Computed values

Q: What does PET-OMat-S (machine-learned potential) give for the (100) face of orthorhombic yttrium cobalt germanide (YCoGe₂) [Cmcm] (6.1 Å thin film)?
A: The surface energy is 1.16 J/m2.

Task: estimate the HSE06 result for the (10-11) surface of Ni6ZnGa8 [R-3] (11.1 Å film) (remark: doubtful: it includes the strain energy of another functional's geometry).
Answer: surface energy 1.69 J/m2